Calculated properties

| compound | space group | system | theory | remark | result |
|---|---|---|---|---|---|
| ZrSiO4 | I41/amd | N on O's site next to Y on Zr's site, charge 0, spin 1, about Cs symmetry, nucleus: O with 1 Si at 1.60 Å and 2 Zr at 2.14 to 2.28 Å, 2.7 Å from the atom with the most spin, mean of 2 alike | DD-PBE0 on HSE06 geometries | - | a_iso(¹⁷O) -1.93 MHz; uniaxial hyperfine constant b of the oxygen-17 nucleus (A∥ = a + 2b) -2.89 MHz; atomic spin population (Voronoi partitioning) 0.030 electrons |
| dissociation of adsorbed CH3CH(CH3)NCCH2 into adsorbed CH3C(CH3)NCCH2 and H on Ni/Si-terminated NiSi(010) (b < a < c setting) | - | - | RPBE//rev-vdW-DF2 | not checked against measurements | reaction energy at infinite separation of the adsorbed species 0.27 eV |
| Cl transfer to the surface (MoOCl4* → MoOCl3* + Cl*) on the Si-terminated Mo3Si(110) slab with a preadsorbed I layer of 5.2 atoms nm⁻² | - | 1.35 nm² surface supercell | rev-vdW-DF2 | this method missed its lab check on clean surfaces' barriers; only an estimate, as no saddle converged | forward barrier E_a,fwd, referenced to the adsorbed reactant 0.54 eV |
| ruthenium aluminide (RuAl) | Pm-3m | under [210] uniaxial tensile stress | PBEsol | not checked against measurements; in r2SCAN an instability sets in before the peak | engineering tensile strain at peak stress 17.5 % |
| second intermediate formed when H3PO4 with H3O⁺ cleaves the Si–N bond of the silicon nitride cluster model Si(NHSiH3)F2–NHSiH3 in water | - | 3 further explicit waters, etchant at 1 mol/L, its parts already together, associative path; at this point: adduct | ωB97M-V/SMD//B3LYP-D4 | - | Wiberg bond order between the central Si and the leaving N 0.44; q_IAO(central Si) 1.90 e; IAO charge on the leaving N -0.94 e; bond order (Wiberg) of the new Si–O linkage 0.59 |
| the gas-phase ligand exchange B(CH3)3 + Zn(C2H5)2 → B(CH2CH3)(CH3)2 + Zn(C2H5)(CH3) | - | - | ωB97X-D3(BJ) | - | Δ_rS(298 K, 1 bar) 8.0 J/(mol K) |
| unsupported (001) nanosheet comprising 6 cationic layers of orthorhombic Pca21-HfO2 | - | polar direction [001], 1×2 periodicity, 2 each of OH⁻/H⁺ adsorbed on the positive/negative surface, 1 Hf-site Mg and 1 V_O, all per 52 Å² cell, dopants in the film's center | r2SCAN+rVV10 | not checked against measurements; the doped film is only metastable; includes a lasting rearrangement of the host | mean Δ bond vector, doped vs undoped, cation layer 1 from the positive end of the polarization 0.02 Å; mean Δ bond vector, doped vs undoped, cation layer 2 from the positive end of the polarization 0.04 Å; mean Δ bond vector, doped vs undoped, cation layer 3 from the positive end of the polarization 0.16 Å; mean Δ bond vector, doped vs undoped, cation layer 4 from the positive end of the polarization 0.27 Å; mean Δ bond vector, doped vs undoped, cation layer 5 from the positive end of the polarization 0.43 Å; mean Δ bond vector, doped vs undoped, cation layer 6 from the positive end of the polarization 0.42 Å |
| bilayer of GaSe-type In2SeTe (Se-In-In-Te from the bottom) in AbbA BccB stacking | - | site order: bottom to top, uppercase = anion | rev-vdW-DF2 | not checked against measurements | VBM relative to the vacuum level above -5.277 eV; E_CBM − E_vac (top side) -4.565 eV |
| an extra O atom in amorphous Pd80Si20 | - | mean over cells, without zero-point energy | r2SCAN | not checked against measurements; for H in metallic glasses such barriers are mostly above the measured ones; a learned potential made the glass | permeation activation energy E_P per atom relative to O2 gas in its triplet state 0.62 eV; diffusion energy barrier 1.44 eV |
| β-Si3N4(0001) with 6.0 NH2 and 6.0 NH per nm² | - | reaction Al-N-H* + AlCl3 → Al-N-AlCl2* + HCl (next cycle's ligand exchange; following N-H* + AlMe3 → N-AlMe2* + CH4 and then N-AlMe2* + NH3 → N-AlMe(NH2)* + CH4 and then N-AlMe(NH2)* + NH3 → N-Al(NH2)2* + CH4; the grafted Al is bonded to one N and two NH2 of the surface), 1.50 nm² cell | r2SCAN+rVV10 | - | change in outward dipole moment per cell from the pre-reaction to the post-reaction surface (any gaseous product removed) -1.01 e Å |
| hafnium carbide (HfC) | Fm-3m | Co diffusing by the vacancy mechanism, substitutional on the C site, paired with V_C | r2SCAN | - | Q_B(Co, TS) from Bader charge analysis -1.03 e; Co magnetic moment at the saddle point 0 Bohr magnetons; V_rel (saddle point) 15.3 Å^3; shortest Co-C interatomic distance at the saddle point 1.86 Å; shortest Co-Hf interatomic distance at the saddle point 2.37 Å |
| SiO2 on the (0001) and (000-1) surfaces of 4H-SiC | - | C atom (bonded to 1 C at 1.51 Å and 3 Si at 1.94 to 1.98 Å; 1.6 Å from the defect's centre; 6.3 Å into the 4H-SiC from the interface at the Si face (0001) of 4H-SiC) at a Si vacancy (charge +2; 5.8 Å into the 4H-SiC from the interface at the Si face (0001) of 4H-SiC) in a stack | PBEsol ΔSCF on HSE06 geometries | atoms' shifts narrowly missed their lab check; one small model of the interface; atoms move off their sites | C 1s core-level shift relative to the same atom in the defect-free structure 1.68 eV; initial-state part of the defect-induced C 1s BE shift (same atom, with vs. without the defect) 1.86 eV; final-state relaxation contribution to the C 1s BE shift vs. the same atom with no defect -0.18 eV |
| bilayer of GaSe-type GaInS2 (S-In-Ga-S from the bottom) on ZrS2 midway between AbC AbbA and AbC BccB stacking | - | stacking notation starts at the bottom, capitals mark anions, common in-plane lattice imposed on the layers | LDA | not checked against measurements | energy relative to AbC AbbA stacking 22.71 meV per unit cell; vdW gap d_vdW (atomic plane to atomic plane) 2.956 Å; potential step ΔV (upper minus lower vacuum) 448.7 mV |
| thermal ALD of TiAl on Al-terminated γ-TiAl(110) from Ti(C6H6)2, then Al(CH3CH(CH2)CH3)3 | - | doses: 10 Pa for 2 s then 100 Pa for 10 s, with 5 s purges | a mean-field microkinetic model on r2SCAN+rVV10//rev-vdW-DF2 (worse than guessing on published processes) | this model missed its lab check; the model has no sink for the precursor's carbon, so any that stays limits growth; saturation is unsure, as dense layers rebuild the surface; the slab's lower magnetic state isn't used; no growth of TiAl, with solid C favoured; that may be false, as this functional puts deposition too far uphill | net growth per cycle of aluminum at a deposition temperature of 400 °C 0.0051 atoms/nm² |
| Be/Hf co-doped zinc-blende GaN (4.17% Be and 4.17% Hf, as fractions of cation sites) | - | fully relaxed Ga44Be2Hf2N48 supercell, one special quasi-random structure | r2SCAN+rVV10 | - | mean net Bader charge of Ga 1.65 e; mean net Bader charge of Hf 2.32 e; mean net Bader charge of Be 1.73 e; mean net Bader charge of N -1.68 e |
| Ni(C2H5)Cl* → Ni(C2H4)Cl* + H* on the Al-terminated NiAl(100) surface | - | - | harmonic transition-state theory on rev-vdW-DF2 | this method missed its lab check on barriers; the barrier may be too low, as DFT didn't follow the whole path | log10 of the forward rate coefficient in s⁻¹ at 200 °C 10.2; log10 of the forward rate coefficient in s⁻¹ at 300 °C 10.6; log10 of the forward rate coefficient in s⁻¹ at 400 °C 11.0; log10(k_rev/s⁻¹) at 300 °C, per site at unit coverages 6.9 |
| reaction Cu(CH3CH(CH2)CH3)* → Cu(CH3C(CH2)CH3)* + H* on Al/Cu-terminated η2-CuAl(001) (axes b < c < a) | - | - | RPBE//rev-vdW-DF2 | this method puts whole depositions too far uphill | reaction energy at infinite separation of the adsorbed species 0.37 eV |
| amorphous In-Zn-O with In:Zn = 2:1 | - | In atom (bonded to 5 O; 3.74 Å from the defect) at an O vacancy holding one H (charge +1; as H on metal; the missing O was bonded to 4 In; nearest metals In at 1.9 Å, In at 2.4 Å, In at 2.4 Å, In at 2.8 Å and Zn at 3.5 Å) | LAK on r2SCAN geometries | such values missed their lab check, which had only other elements; a learned potential made the glass | ¹¹⁵In NMR quadrupolar coupling parameter C_Q 303 MHz |
| model structure 3 for the SiO2-on-Si(001) system | - | O atom (bonded to 2 Si at 1.61 to 1.62 Å with an angle of 155°; 4.2 Å from the defect's centre; 0.3 Å into the amorphous SiO2 from the interface) at a Si vacancy with added 4 H (charge 0; 3.4 Å into the Si from the interface) in a stack | HSE06 ΔSCF | atoms' shifts narrowly missed their lab check; one small model of the interface | O 1s core-level shift relative to the same atom in the defect-free structure 0.03 eV |
| amorphous In-Ga-Zn-O (In:Ga:Zn = 3:2:1) | - | O atom (bonded to 3 Ga; 3.90 Å from the defect) at interstitial H (charge +1; as a hydroxyl; nearest metals Ga at 2.4 Å, Zn at 2.7 Å, In at 2.7 Å, Ga at 2.8 Å and In at 3.2 Å) | r2SCAN | such values missed their lab check; a learned potential made the glass | C_Q(¹⁷O) 4.96 MHz; EFG tensor asymmetry 0.32 |
| In2O3 (cubic, Ia-3) with 6.25% Bi occupancy of the In sublattice (1.9×10²¹ cm⁻³) | - | charge-neutral periodic doping, site bonded to 6 oxygen atoms, cell fixed to the undoped r2SCAN lattice, dopant site symmetry -3, no spin-orbit interaction | TASK on r2SCAN geometries | not checked against measurements; another form is close in energy, and other methods may prefer it | conduction band velocity renormalization v/v_undoped at the nominal Fermi level for one electron per dopant (corrected for Brillouin-zone folding) 0.88; spectral weight retained by the unfolded CB at the energy that one electron per dopant would fill it to 83 %; Bi-derived fraction of the conduction band (CB) at the nominal Fermi level for one electron per impurity 3.7 %; site-projected conduction-band weight (replaced atom, before doping, at the level reached with one electron per dopant) 3.4 % |
| amorphous Ga-Zn-O with Ga:Zn = 2:1 | - | Ga atom (bonded to 5 O; 3.51 Å from the defect) at interstitial H (charge -1; as a hydroxyl; nearest metals Ga at 2.4 Å, Ga at 2.6 Å, Ga at 2.8 Å, Ga at 2.9 Å and Ga at 3.1 Å) | r2SCAN | not checked against measurements; a learned potential made the glass; metals trap two of the electrons; without the cell's charged background, about 0.2 eV higher per unit of positive charge; with the core hole its sign may differ | Ga 1s binding energy shift in the initial-state approximation, relative to the Ga mean in the pristine film 0.30 eV; initial-state contribution to the Ga 1s binding energy shift, referenced to the same atom with no defect present 0.12 eV |
| the reaction Ti(CH3)Cl3* → Ti(CH3)Cl2* + Cl* on Si-terminated C54-TiSi2(111) precovered with 8.8 Si per nm² | - | 1.36 nm² cell | rev-vdW-DF2 | this method missed its lab check on clean surfaces' barriers | forward barrier E_a,fwd, referenced to the adsorbed reactant 0.40 eV; transition-state level on the energy profile, with the gas-phase reactant as zero -0.08 eV; TS energy shift, covered minus clean surface, gas-referenced 0.24 eV |
| amorphous In-Ga-Zn-O (In:Ga:Zn = 2:1:1) | - | O atom (bonded to 2 In, 1 Ga and 1 Zn; 2.86 Å from the defect) at interstitial H (charge +1; as a hydroxyl; nearest metals Ga at 2.3 Å, In at 2.6 Å, In at 2.8 Å, Ga at 3.1 Å and In at 3.2 Å) | LAK on r2SCAN geometries | such values missed their lab check; a learned potential made the glass; includes a lasting rearrangement of the glass | C_Q(¹⁷O) 2.53 MHz |
| H2O adsorbed on Si/Ti-terminated Ti5Si3(0001) | - | - | detailed balance with unit sticking on rev-vdW-DF2 | this method missed its lab check on binding energies; the program warned about an electronic state | log10 k_des(200 °C) in s⁻¹ 6.3; log10 k_des(300 °C) in s⁻¹ 7.8; log10 k_des(400 °C) in s⁻¹ 8.8 |
| grain-boundary diffusion of Mg along the Σ11 (113)[1-10] symmetric tilt boundary of fcc Cu | - | - | PBEsol | the same calculation in r2SCAN missed its lab check | E_m of the substitutional Mg–Cu vacancy pair along [1-10] 0.98 eV; E_m of the substitutional Mg–Cu vacancy pair along [33-2] 1.34 eV |
| gallium arsenide (GaAs) | - | Ga–Si defect pair (Ga(As)–Si(As)), charge 0, spin 1/2, about C1 symmetry, nucleus: Ga with 1 Ga at 2.39 Å and 3 As at 2.43 to 2.49 Å, 2.39 Å from the atom with the most spin | HSE06 | sensitive to the k-mesh | atomic spin population (Voronoi partitioning) -0.002 electrons; site-projected net spin of s character (PAW sphere) -0.004 electrons; p contribution to the site's PAW-sphere spin magnetisation -0.006 electrons; integrated d spin density inside the atomic PAW sphere 0.005 electrons |
| aqueous cleavage of the Si-C bond of Si(OH)2F-CH2SiH3 (a cluster model of SiC or SiCO) by OH⁻ with N(CH3)4⁺ | - | associative reaction path, 1 M etchant as a preformed complex, 3 added explicit waters | r2SCAN-D4/SMD//B3LYP-D4 | this method missed its lab check | free energy of the pre-reaction complex with respect to the isolated reactants at 25 °C -29.4 kJ/mol; first transition-state free energy referenced to the reactants at infinite separation (silicon–oxygen bond formation, 25 °C) 23.5 kJ/mol; Gibbs free energy of the intermediate (adduct) relative to the separated reactants at 25 °C -2.1 kJ/mol; Gibbs free energy of TS2 (Si–C bond cleavage with H transfer) relative to the separated reactants at 25 °C 85.8 kJ/mol; Gibbs free energy of the product complex relative to the separated reactants at 25 °C -104.1 kJ/mol |
| amorphous In-Zn-O with In:Zn = 1:3 | - | O atom (bonded to 1 In and 3 Zn; 3.22 Å from the defect) at interstitial H (charge -1; as a hydroxyl; nearest metals Zn at 2.2 Å, Zn at 2.4 Å, Zn at 2.5 Å, Zn at 2.5 Å and Zn at 2.6 Å) | r2SCAN | not checked against measurements; a learned potential made the glass; it may ionize in a larger cell; metals trap two of the electrons, and in HSE06 such forms are almost never as stable as charge +1; without the cell's charged background, about 0.2 eV higher per unit of positive charge; with the core hole its sign may differ | O 1s binding energy shift in the initial-state approximation, relative to the O mean in the pristine film 0.04 eV; initial-state contribution to the O 1s binding energy shift, referenced to the same atom with no defect present 0.27 eV |
| reaction H3PO4(aq) + In(OH)2(OInCl2(H2O))(H2O)(aq) → P(O)(OH)2(OInCl2(H2O))(aq) + In(OH)3(H2O)(aq) | - | undissociated solutes at 1 mol L⁻¹ in pure water, no explicit solvent molecules | LC-ωPBE-D3(BJ)/SMD//B3LYP-D4 | checked against only a few measurements | ΔG of reaction (25 °C) 3.1 kJ/mol |
| the aqueous cleavage of the Si-O bond of Si(OSiH3)3-OH (a cluster model of SiO2) by water (helped by ethylenediamine) | - | 3 further explicit waters, etchant at 1 mol/L, associative path | ωB97M-V/SMD//B3LYP-D4 | this method missed its lab check | in vacuo electronic energy contribution to the free energy of activation at 25 °C 11.1 kJ/mol; continuum solvation component of the Gibbs free energy barrier at 25 °C 32.4 kJ/mol; ΔZPVE term in ΔG‡ (25 °C) -1.3 kJ/mol; thermal enthalpy correction to ΔG‡ (excluding ZPE) at 25 °C -5.1 kJ/mol; ΔG‡ − ΔH‡ at 25 °C (entropic term, −TΔS‡) 15.0 kJ/mol |
| Pt(111) (clean surface) | - | ordered monolayer of the carboxylic acid C19H38O2 (R-COOH → RCOO* + ½ H2, R = octadecyl), molecular coverage 5 nm⁻², 1 per periodic cell | rev-vdW-DF2 | this kind of calculation missed its lab check | height of the monolayer's topmost atom above that of the uncoated surface, excluding hydrogen atoms 22.2 Å |